compound & space group & case & functional & remark & result \\
\hline
C1 Hg1 Ru3 & Pm-3m & -1% uniaxial strain along [110] & r²SCAN & doubtful & spin polarisation of the electronic states near the Fermi level -9.54 %; largest local magnetic moment (spin contribution) 0.756 μB \\
Li8 O6 V1 & R-3 & +2.25% biaxial strain in the (0001) plane, other dimensions held & PBEsol & doubtful & spin polarisation of the electronic states near the Fermi level 99.70 % \\